{"formula": "Na2Li2PbO4", "sg": "C2/m", "xc": "r2SCAN", "mean Bader charge (Na) [e]": 0.87, "mean Bader charge (Li) [e]": 0.88, "mean Bader charge (Pb) [e]": 2.00, "mean Bader charge (O) [e]": -1.37}
{"formula": "Pu3Au4Al2", "sg": "C2/m", "xc": "r2SCAN", "volume [Å³ per atom]": 22.1}
{"formula": "Na2NbSe3", "sg": "P-1", "xc": "r2SCAN shifted to the HSE06 gap", "refractive index at 589 nm (at 40° from c)": 3.01, "refractive index at 589 nm (at 30° from a)": 3.18, "refractive index at 589 nm (at 60° from a)": 3.91}
{"formula": "SrCuGa2Al", "sg": "I-4m2", "xc": "r2SCAN", "field gradient Vzz (Sr) [×10²¹ V/m²]": 1.66, "field gradient's asymmetry (Sr)": 0.00, "quadrupole coupling size (Sr) [MHz]": 12.2, "highest NQR line (Sr) [MHz]": 2.04, "field gradient Vzz (Cu) [×10²¹ V/m²]": -0.68, "field gradient's asymmetry (Cu)": 0.00}